| compound | space group | system | theory | remark | result |
|---|---|---|---|---|---|
| monoclinic HfO2 | - | defect pair of Sc on the Hf site and Si on the Hf site, charge -1, C1 symmetry, local vibrational mode: the 2nd highest of 2, mainly a stretch of O-Si | RPBE at r²SCAN's lattice | its lab check passed, but had no case like this; may lie within the host's longitudinal optical band | harmonic wavenumber 829 cm⁻¹ |
| ordered Hf0.5Zr0.5O2 | Cmmm | In on the Hf site, in the growth that favours it most, with chemical potentials relative to the elements of -2.98 eV for In and -9.21 eV for Hf | r²SCAN with HSE06 band edges | the host itself is unstable; the chemical potentials are unsure; the defect may not keep this charge in a larger cell; not checked against measurements | defect formation energy at the valence band maximum (q = -2) 7.99 eV; defect formation energy at the valence band maximum (q = -3) 13.70 eV |
| (2×2)-O/Ru(0001) (0.25 ML, hcp hollow) | - | C atom (bonded to 3 H and Al, and to Ru of the surface) of intact adsorbed AlMe3, coverage 0.99 per nm² | PBEsol ΔSCF on r²SCAN+rVV10 geometries | its lab check passed, but had no case like this; partly dissociated, with a bond stretched by over 18%; at best metastable, as a reacted form is lower | C 1s XPS peak position on a Fermi-referenced binding-energy scale calibrated with one measured line 283.61 eV |
| amorphous In2O3 | - | O atom (bonded to 4 In; 2.89 Å from the defect) at an O vacancy (charge 0; the missing O was bonded to 4 In; nearest metals In at 1.6 Å, In at 1.8 Å, In at 2.4 Å, In at 2.5 Å and In at 3.7 Å) | HSE06 on r²SCAN geometries | such values missed their lab check; a learned potential made the glass | ¹⁷O NMR quadrupolar coupling parameter C_Q 3.20 MHz |